First-principles data

LiSb3O4Br2 (Amm2, orthorhombic) (biaxial ε_∥ = -2%, (100) plane) was studied in HSE, where its conduction-band effective mass equals 0.56 mₑ.
Within rMS-RPBEl, K2SI3Br3 (Fmm2) (+2.4% biaxial strain in the (001) plane, other dimensions held) is found to have a conduction-band effective mass of 0.37 mₑ.
Within r2SCAN+D3(BJ), Cd2Zn2Se3Te (C2, monoclinic) is found to have a conduction-band effective mass of 0.10 mₑ.
C10H6S2 (P-1, triclinic) was studied in r2SCAN+D3(BJ), where its conduction-band effective mass equals 1.47 mₑ.
Within GGA-PBEsol, m-ZrO2 is found to have a conduction-band effective mass of 1.41 mₑ.
PbZrSi2O7 (C2, monoclinic) was studied in GGA-PBEsol, where its conduction-band effective mass equals 1.13 mₑ.
ScIn3C3 (P63/mmc, hexagonal) (keeping the ScGa3C3 lattice) was studied in r²SCAN, where its conduction-band effective mass equals 0.62 mₑ.
Within r²SCAN, MgLi2SiS4 (Aem2) (remark: doubtful: the gap is so narrow that the bands may be inverted) is found to have a conduction-band effective mass of 0.46 mₑ.
chalcopyrite MgSiP2 (I-42d) was studied in HSE, where its conduction-band effective mass equals 0.34 mₑ.
Within PBEsol+D3(BJ), Cs5AgAs2 (R-3m, rhombohedral) is found to have a conduction-band effective mass of 0.45 mₑ.
Within LDA, MgNa2SnS4 (P-42m, tetragonal) (keeping the MgAg2SnS4 lattice) is found to have a conduction-band effective mass of 0.28 mₑ.
Ge3Cl4Br2 (P-3m1, trigonal) was studied in SCAN+rVV10, where its conduction-band effective mass equals 0.55 mₑ.
Within r²SCAN, MgAg2ZrSe4 (I-4, tetragonal) (biaxial ε_∥ = +1.2%, (001) plane) is found to have a conduction-band effective mass of 0.72 mₑ.
Within r2SCAN+rVV10, ZrSn2PtS8 (P3m1, trigonal) (uniaxial [1-100] strain of +3%, laterally clamped) (remark: doubtful) is found to have a conduction-band effective mass of 0.64 mₑ.
Within vdW-DF2, KNbO3 (Amm2) (at 7.5 GPa) is found to have a conduction-band effective mass of 0.47 mₑ.
Pb4Cd2O4BrCl3 (P1, triclinic) (biaxial ε_∥ = +1.5%, (010) plane) was studied in LDA, where its conduction-band effective mass equals 0.45 mₑ.
Sc2O3 (Pbca) (+2.4% biaxial strain in the (100) plane) was studied in HSE, where its conduction-band effective mass equals 2.36 mₑ.
Ag4Cl2IBr (Aem2) was studied in r²SCAN, where its conduction-band effective mass equals 0.26 mₑ.
Within rev-vdW-DF2, W3MoSe6Te2 (Pmm2, orthorhombic) (+4.5% shear, axes [010] and [001]) is found to have a conduction-band effective mass of 0.69 mₑ.
Within MS2, CsRbSn2O3 (R-3m) (+2.4% shear strain between [1-100] and [0001]) is found to have a conduction-band effective mass of 0.32 mₑ.
Be2C3 (Pnnm) was studied in LDA, where its conduction-band effective mass equals 0.35 mₑ.
Within OFR2, CsCrSb2S7 (C2, monoclinic) is found to have a conduction-band effective mass of 0.41 mₑ.
Experimentally, Kr (solid, Fm-3m) has an electron mass of 0.5 m_e (from Wannier series of methyl iodide impurity, impurity absorption spectra). Within TASK, Kr (Im-3m, cubic) is found to have a conduction-band effective mass of 0.54 mₑ.
Cs6H2ClF3 (Cm, monoclinic) was studied in r2SCAN+D3(BJ), where its conduction-band effective mass equals 0.58 mₑ.
Sr3ZnO4 (Pm-3m, cubic) was studied in HSE03, where its conduction-band effective mass equals 0.19 mₑ.
Within TM, Cu4Al2InBS8 (C2, monoclinic) (biaxial ε_∥ = +0.5%, (001) plane) is found to have a conduction-band effective mass of 0.23 mₑ.
Within BLYP+D3(BJ), C6H2Br2N2O (P212121, orthorhombic) (at 4 GPa) is found to have a conduction-band effective mass of 3.56 mₑ.
Bi2S2Te (R3m, rhombohedral) was studied in r2SCAN+D3(BJ), where its conduction-band effective mass equals 0.24 mₑ.
Within GGA-PBEsol, Al5B2P2As5 (R3m, rhombohedral) (biaxial ε_∥ = +3%, (0001) plane) (remark: doubtful: the gap is so narrow that the bands may be inverted) is found to have a conduction-band effective mass of 0.25 mₑ.
Within GGA-PBEsol, AgInSe2 (P42/m) (-1% uniaxial strain along [100]) is found to have a conduction-band effective mass of 0.40 mₑ.
Within GGA-PBEsol, CuBSSe (Cc) (+1.6% biaxial strain in the (100) plane) is found to have a conduction-band effective mass of 0.43 mₑ.
Within GGA-PBEsol, Al5P2As2Sb (R3m, rhombohedral) (remark: doubtful: the gap is so narrow that the bands may be inverted) is found to have a conduction-band effective mass of 0.32 mₑ.